Calculated properties

compound; space group; system; functional; remark; lowest resonant phonon-scattering frequency (sharp or broad, from the scattering phase shifts) [THz]
4H-silicon carbide; P6₃mc; In substituting for C, polytype 4H, C h-site, defect charge +1, spin 2S = 2; HSE06 (partly with r2SCAN force constants) + T-matrix; "not checked against measurements; the defect's scattering is probably a little low; a charged defect's resonance can depend on the cell's size; leaves out scattering by the defect's spin or reorientation; from a small supercell, whose images affect the defect strongly"; 3.0
MgO (magnesium oxide); -; Ag substituting for Mg, q = -1; r2SCAN + T-matrix; "not checked against measurements; the defect's scattering is probably a little low; a charged defect's resonance can depend on the cell's size"; 3.3
zinc-blende GeSi; -; Mg substituting for Si, ordered model, q = -2; r2SCAN + T-matrix; "not checked against measurements; the change in the bonds probably reaches beyond the atoms calculated; the real, disordered material conducts heat much less well"; 2.4
beta-Ga2O3; C2/m; vacancy on O's site, threefold (two tetrahedral Ga neighbors) O site, charge +2; PBEsol (partly with r2SCAN force constants) + T-matrix; "not checked against measurements; the defect's scattering is probably a little low; a charged defect's resonance can depend on the cell's size; a lower structure may have been missed; this charge state may not be the stable one"; 2.1
monoclinic ZrO2; P21/c; C on Zr's site, neutral, C relaxed off the site, like an interstitial beside a vacancy; HSE06 (partly with r2SCAN force constants) + T-matrix; "not checked against measurements; the host's anharmonic force constants fit less well than usual"; 5.6
monoclinic HfO2; P21/c; Ti on Hf's site, neutral; HSE06 (partly with r2SCAN force constants) + T-matrix; "not checked against measurements; the host's anharmonic force constants fit less well than usual"; 6.2
rutile SnO2; P42/mnm; Zn on Sn's site, charge -2; HSE06 (partly with r2SCAN force constants) + T-matrix; "not checked against measurements; the defect's scattering is probably a little low; a charged defect's resonance can depend on the cell's size; the change in the bonds probably reaches beyond the atoms calculated"; 4.7
InAs (indium arsenide); -; Zn in an interstitial position, q = +2; r2SCAN + T-matrix; "not checked against measurements; the defect's scattering is probably a little low; a charged defect's resonance can depend on the cell's size; the host's gap nearly or wholly closes in this functional"; 2.4